{"compound": "MgRhSb", "space_group": "F-43m", "method": "DFT-r2SCAN", "remark": "the crystal is unstable", "energy to give off solid Mg [eV per Mg atom]": 0.45}